{"formula": "Sn3Pb3C4Ge2", "sg": "Pmm2", "case": "-1% uniaxial strain along [100]", "xc": "GGA-PBEsol", "mean atomic volume [A^3/atom]": 20.9}
{"formula": "CuCo4Sr2Sb3", "sg": "P-4m2", "xc": "r²SCAN", "mean atomic volume [A^3/atom]": 19.9}